ZrSnS4, 2D form, uniaxially strained in-plane by +2%, normal to a shortest lattice vector; HSE06; calculated smallest direct gap: 1.715 eV
B3 MgO; GW (G0W0@PBE); calculated smallest direct gap: 5.819 eV [lab value: MgO (magnesia, Fm-3m): band gap 7.8 eV]
Pb2ZrTiO6 [Pmm2]; PBE0; calculated smallest direct gap: 4.328 eV
YCoO3 [R-3c]; PBE; calculated smallest direct gap: 0.457 eV
ordered In0.75Ga0.25Te [Pm]; r2SCAN+D3(BJ); calculated smallest direct gap: 0.597 eV
ordered Sn0.25Si0.25Ge0.5 [I-42d], +1.5% biaxial strain parallel to (001); PBE; calculated smallest direct gap: 0.249 eV
Zn6Se5Te [P3m1]; HSE06; calculated smallest direct gap: 1.372 eV
ordered GaSe0.5S0.5 [P3m1], uniaxial strain ∥ [1-100]: +3%; PBE+D3(BJ); calculated smallest direct gap: 0.722 eV